crystal	space group	method	result
cubic AcPd	#221	r2SCAN	formation enthalpy -0.72 eV/atom
Ti(NH3)2(CH4)F4·H2O	P1	r2SCAN+rVV10	bulk modulus K 11 GPa
monoclinic ScAlO$_3$ (scandium aluminate)	#12	r2SCAN	ion-clamped dielectric constant (r²SCAN) 3.51
YWMoO6	P312	r2SCAN	volume 12.8 Å³/atom